tetragonal Pd₉Bi₂Te in P4/mmm, No. 123 was studied in r2SCAN meta-GGA, where its absorption cross section per unit volume of a small sphere in water from 400 to 700 nm equals 14 μm²/μm³ and its absorption cross section per unit volume of a small sphere in water from 700 to 1350 nm equals 4.3 μm²/μm³.
Within r2SCAN meta-GGA, rhombohedral Tl₂BiU₃O₁₂ in R3̄m, No. 166 is found to have a total magnetic moment per atom of 0.06 μ_B/atom.
tetragonal Cr₄Mn₃ in I4/mmm, No. 139 was studied in r2SCAN meta-GGA, where its N(E_F) equals 0.40 per eV per atom.
monoclinic MnIn₂AlS₆ in C2/c, No. 15 was studied in r2SCAN meta-GGA, where its C11 equals 109 GPa, its C12 equals 45.3 GPa, its C13 equals 41.9 GPa, its C22 equals 138 GPa, its C23 equals 51.4 GPa and its C33 equals 110 GPa.
orthorhombic B₆H₁₀ in Cmc2₁, No. 36 was studied in r²SCAN+rVV10 shifted to the HSE06 gap, where its real part of the refractive index for E ∥ a at 589 nm equals 1.79, its refractive index at 589 nm for light polarized along b equals 1.75 and its n_c(589 nm) equals 1.71.
Within r2SCAN meta-GGA, hexagonal Sn₂Mo₁₅S₁₉ in P6₃/m, No. 176 is found to have a n(Sn 5s) per atom summed over filled states of 1.9, a barycentre of the filled part of the Sn 5s band referenced to the Fermi energy of -6.26 eV, a n(Sn 5p) per atom summed over filled states of 1.5, a n(Mo 4d) per atom summed over filled states of 5.1, a barycentre of the filled part of the Mo 4d band referenced to the Fermi energy of -2.57 eV and a n(S 3p) per atom summed over filled states of 4.5.
La2Co4AlGe3 in P-4m2 was studied in r2SCAN meta-GGA, where its formation energy from the elements equals -0.43 eV/atom.
Ho2Fe2Si2C in C2/m was studied in r2SCAN meta-GGA, where its net magnetisation without the 4f contribution equals 0.00 μB per formula unit.